Calculated properties

Crystal & Symmetry & System & Functional & Result \\
\hline
VIr3In2 & P4/mmm, #123 & (110) facet, 4.1 Å film & GGA-PBEsol & DOS within ~0.2 eV of EF 0.827 states/eV per atom \\
ordered Ta0.5Nb2.5Ir & P-4m2, #115 & neutral Ir_Ta, 32-atom cell, from the pure elements & r²SCAN & defect formation energy 0.13 eV \\
rhombohedral trinickel diselenide & - & (10-10) facet, 6.9 Å film & LDA & DOS within ~0.2 eV of EF 0.830 states/eV per atom \\
Mn3PtS8 & R-3m, #166 & freestanding sheet, 2 layers & HISS & directionally averaged hole effective mass (harmonic mean) 0.471 m_e; maximum local spin moment 3.548 μB \\
stannite-type Cu2CdSiTe4 & - & Sb_Cu, 1 in 8 & GGA-PBEsol & computed gap between the highest occupied and lowest unoccupied levels 0.194 eV \\
ordered W0.5Mo0.5C & Imm2, #44 & (100) facet, 5.8 Å film & r²SCAN & WF 4.51 eV \\
Rh2Si & Pnma, #62 & - & HSEsol & DOS within ~0.4 eV of EF 0.491 states/eV per atom \\
ordered Ga0.8Al0.2P0.6Sb0.4 & Cm, #8 & (010) facet, 4.0 Å film & r²SCAN & E_vac − E_CBM 3.61 eV \\